Computed values

Task: estimate the HISS result for the CdAs2(1 0 0) surface (Pna21) (thickness t = 10.3 Å).
Answer: IP 5.11 eV

Task: estimate the DFT-HSE06 result for P on the S site (P_S) in BeCu2SnS4 (I-42m) (sublattice concentration 1/16).
Answer: calculated widest gap in the density of states around E_F 0.755 eV and calculated HOMO-LUMO gap 0.000 eV

Task: estimate the DFT-PBEsol result for As substituting for P in CoPO4 (Pnma) (25% As) (remark: not the ground state; doubtful: the moment doesn't fit the electron count, so bands are partly filled on this k-mesh).
Answer: total spin moment per cell 15.87 μB and largest local spin magnetic moment μ_spin 2.874 μB

Q: What does r2SCAN+SOC give for the Ca3Mg4Y2(11-20) surface (P-3m1) (thickness t = 11.0 Å)?
A: The density of states N(E) averaged over approximately E_F ± 0.2 eV is 1.121 states/eV per atom.

Task: estimate the MS2 result for Li2TlAsI6 (R-3).
Answer: hole effective mass (harmonic mean over directions) 0.562 mₑ

Q: What does DFT-PBEsol give for SrRuPb2O6 (P21/c)?
A: The net spin moment is 0.17 μ_B/atom.

Task: estimate the DFT-HSE06 result for a neutral Si vacancy (V_Si) (site 4 of 9) in ordered Sn0.125Ge0.3125Si0.5625 (P1) (relative to the pure elements, supercell of 32 atoms) (remark: doubtful: it includes the strain energy of another functional's geometry).
Answer: E_f 2.13 eV

Q: What does DFT-PBEsol give for neutral interstitial O (O_i) in LaPdIn4Ga2 (P4/mmm) (32-atom simulation cell)?
A: The density of states N(E) averaged over approximately E_F ± 0.4 eV is 0.305 states/eV per atom.

Task: estimate the MACE-MPA-0 (machine-learned potential) result for Co3Si7 (Im-3m).
Answer: bulk modulus 165 GPa

Q: What does vdW-DF-C09 give for Ta substituting for Ca (16-fold site) in Ca3Pt2Ga9 (C2/m) (1 in 6)?
A: The density of states N(E) averaged over approximately E_F ± 0.4 eV is 0.312 states/eV per atom.

Q: What does DFT-HSE06 give for the (100) surface of Sr2Pd4As3 (I-4m2) (6.4 Å film) (remark: doubtful: it includes the strain energy of another functional's geometry)?
A: The E_surf is 1.03 J/m².

Task: estimate the PET-OMat-S (machine-learned potential) result for ordered Ba0.5Sr1.5VO4 (Amm2).
Answer: transverse sound velocity v_t of the polycrystalline aggregate 3.316 km s⁻¹ and elastic Debye temperature θ_D 452.0 K

Task: estimate the DFT-HSE06 result for a neutral K vacancy (V_K) in K2Te5 (C2/m) (28-atom simulation cell).
Answer: calculated widest gap in the density of states around E_F 0.767 eV and calculated HOMO-LUMO gap 0.000 eV

Q: What does MS2 give for Hf2ZrPt3Al3 (Amm2) (remark: doubtful: the cells may differ in a second way, such as a distortion that only some of them made, so their differences needn't come from the stated change)?
A: The reflectivity R(λ = 589 nm) is 54.31 %, the index of refraction n for 589 nm light is 3.412, the imaginary part of the refractive index at 589 nm is 3.225, the index of refraction n for 193 nm light is 1.646 and the imaginary part of the refractive index at 193 nm is 2.280.

Task: estimate the DFT-r2SCAN result for Hf on the Ta site (Hf_Ta) (site 3 of 3) in ordered TaW0.8Mo0.2 (P4/mmm) (sublattice concentration 1/20).
Answer: ΔE_sub 0.67 eV

Q: What does optPBE-vdW give for a (001) film of SrZn (about 12 Å thick, with cadmium in place of the outermost zinc)?
A: The E_vac − E_F is 3.07 eV.

Q: What does AM05 give for CrSn2 (Fddd) (remark: not the ground state)?
A: The net spin moment is 0.92 μ_B/atom.

Task: estimate the DFT-PBEsol result for Br on the Se site (Br_Se) in RbNa2TaSe4 (I-42m) (sublattice concentration 1/16).
Answer: ΔE_sub 0.28 eV

Q: What does DFT (LDA) give for neutral interstitial O (O_i) in In6GaPAs6 (R3m) (relative to the pure elements, supercell of 42 atoms) (remark: doubtful: it includes the strain energy of another functional's geometry)?
A: The E_f is -1.09 eV.

Q: What does DFT-r2SCAN give for Li3As (P63/mmc)?
A: The unit-cell edge length a is 4.342 angstrom and the cell length c is 7.766 angstrom.
Measurements on it find a = 4.4, c = 7.83 Å (DO18).

Task: estimate the vdW-DF2 result for Cu2MnSiSe4 (I-42m).
Answer: largest local spin magnetic moment μ_spin 4.134 μB

Task: estimate the AM05 result for Sr2WO4 (Fmmm).
Answer: density of states N(E) averaged over approximately E_F ± 0.4 eV 0.342 states/eV per atom

Q: What does DFT-HSE06 give for ordered HfTa0.5Nb0.5O4 (Cmm2)?
A: The calculated bandgap energy is 0.00 eV.

Task: estimate the DFT-PBEsol result for a (100) film of CaCo2P2 (thickness ≈ 8 Å, indices referred to the ordered cell).
Answer: density of states N(E) averaged over approximately E_F ± 0.2 eV 0.817 states/eV per atom